First-principles data

* brannerite-type zinc metavanadate (C2/m, no. 12): r²SCAN n-type DOS effective mass 11 m0, effective density of states in the conduction band at 300 K 8.8e+20 cm⁻³, energy separation to the next conduction band 0.02 eV, effective hole mass 1.5 m0, density-of-states mass md* for holes 2.8 m0, valence band effective density of states Nv at 300 K 1.2e+20 cm⁻³
* tetragonal ordered Mg0.5Zn0.5Po (I-42d, no. 122): r2SCAN+rVV10 n-type DOS effective mass 0.068 m0, effective density of states in the conduction band at 300 K 4.4e+17 cm⁻³, energy separation to the next conduction band 1.43 eV, effective hole mass 0.62 m0, density-of-states mass md* for holes 1.5 m0, valence band effective density of states Nv at 300 K 4.5e+19 cm⁻³
* Na3V(SO4)3 (P-1): r2SCAN+U n-type DOS effective mass 14 m0, effective density of states in the conduction band at 300 K 1.4e+21 cm⁻³, separation between the lowest conduction band and the next one of the same spin 0.41 eV, energy offset to the CBM of the other spin channel 1.26 eV, effective hole mass 14 m0, density-of-states mass md* for holes 9.2 m0
* tetragonal Li2BaZrS4 (I-42m, no. 121): r²SCAN n-type DOS effective mass 2.5 m0, effective density of states in the conduction band at 300 K 1e+20 cm⁻³, energy separation to the next conduction band 0.16 eV, effective hole mass 1.3 m0, density-of-states mass md* for holes 1.2 m0, valence band effective density of states Nv at 300 K 3.3e+19 cm⁻³
* monoclinic K2TlFeF6 (P21/c, no. 14): r2SCAN+U n-type DOS effective mass 47 m0, effective density of states in the conduction band at 300 K 8e+21 cm⁻³, separation between the lowest conduction band and the next one of the same spin 0.00 eV, effective hole mass 2.0 m0, density-of-states mass md* for holes 3.4 m0, valence band effective density of states Nv at 300 K 1.6e+20 cm⁻³
* orthorhombic K3Mg2Br7 (Cmmm, no. 65): r2SCAN+rVV10 n-type DOS effective mass 0.40 m0, effective density of states in the conduction band at 300 K 6.3e+18 cm⁻³, energy separation to the next conduction band 0.46 eV, effective hole mass 2.0 m0, density-of-states mass md* for holes 6.1 m0, valence band effective density of states Nv at 300 K 3.8e+20 cm⁻³
* monoclinic Zr(NH2)2F2 (C2/m, no. 12): r2SCAN+rVV10 n-type DOS effective mass 3.9 m0, effective density of states in the conduction band at 300 K 1.9e+20 cm⁻³, energy separation to the next conduction band 1.32 eV, effective hole mass 0.97 m0, density-of-states mass md* for holes 4.1 m0, valence band effective density of states Nv at 300 K 2.1e+20 cm⁻³
* hexagonal La3FeInS7 (P63, no. 173): r²SCAN n-type DOS effective mass 7.1 m0, effective density of states in the conduction band at 300 K 4.8e+20 cm⁻³, separation between the lowest conduction band and the next one of the same spin 0.19 eV, effective hole mass 4.8 m0, density-of-states mass md* for holes 5.9 m0, valence band effective density of states Nv at 300 K 3.6e+20 cm⁻³
* monoclinic Pb2BrF3 (C2/m, no. 12): r²SCAN n-type DOS effective mass 0.71 m0, effective density of states in the conduction band at 300 K 1.5e+19 cm⁻³, energy separation to the next conduction band 0.52 eV, effective hole mass 4.6 m0, density-of-states mass md* for holes 7.5 m0, valence band effective density of states Nv at 300 K 5.2e+20 cm⁻³
* monoclinic K3PmHo2Se6 (C2/m, no. 12): r2SCAN+rVV10 n-type DOS effective mass 1.4 m0, effective density of states in the conduction band at 300 K 3.9e+19 cm⁻³, energy separation to the next conduction band 0.37 eV, effective hole mass 0.70 m0, density-of-states mass md* for holes 1.3 m0, valence band effective density of states Nv at 300 K 3.8e+19 cm⁻³
* triclinic C12H22O4 (P-1, no. 2): r2SCAN+rVV10 n-type DOS effective mass 3.1 m0, effective density of states in the conduction band at 300 K 1.4e+20 cm⁻³, energy separation to the next conduction band 0.26 eV, density-of-states mass md* for holes 15 m0, valence band effective density of states Nv at 300 K 1.5e+21 cm⁻³, valence-band separation Ev1 − Ev2 0.07 eV
* monoclinic Ba4AsPI2 (P2/m, no. 10): r2SCAN+rVV10 n-type DOS effective mass 1.1 m0, effective density of states in the conduction band at 300 K 2.8e+19 cm⁻³, energy separation to the next conduction band 0.00 eV, effective hole mass 4.3 m0, density-of-states mass md* for holes 5.3 m0, valence band effective density of states Nv at 300 K 3.1e+20 cm⁻³
* tetragonal C4H6FN3Zn (I-42d, no. 122): r2SCAN+rVV10 n-type DOS effective mass 2.8 m0, effective density of states in the conduction band at 300 K 1.2e+20 cm⁻³, energy separation to the next conduction band 0.09 eV, effective hole mass 5.0 m0, density-of-states mass md* for holes 13 m0, valence band effective density of states Nv at 300 K 1.2e+21 cm⁻³
* C9H15NO7 (P21): r2SCAN+rVV10 n-type DOS effective mass 3.2 m0, effective density of states in the conduction band at 300 K 1.4e+20 cm⁻³, energy separation to the next conduction band 0.19 eV, effective hole mass 5.6 m0, density-of-states mass md* for holes 4.4 m0, valence band effective density of states Nv at 300 K 2.3e+20 cm⁻³
* cubic Rb2CaMgBr6 (Fm-3m, no. 225): r2SCAN+rVV10 n-type DOS effective mass 0.32 m0, effective density of states in the conduction band at 300 K 4.6e+18 cm⁻³, energy separation to the next conduction band 0.63 eV, effective hole mass 1.6 m0, density-of-states mass md* for holes 6.4 m0, valence band effective density of states Nv at 300 K 4.1e+20 cm⁻³
* TlGaCl4 (Pnma): r2SCAN+rVV10 n-type DOS effective mass 1.9 m0, effective density of states in the conduction band at 300 K 6.6e+19 cm⁻³, energy separation to the next conduction band 0.00 eV, effective hole mass 2.9 m0, density-of-states mass md* for holes 5.3 m0, valence band effective density of states Nv at 300 K 3e+20 cm⁻³